Computed values

Crystal; Symmetry; Case; Theory; Surface energy [J/m²]
Co2AuCuSn4; P-3m1; (11-20) surface, 10.1 Å film; DFT (PBEsol); 1.26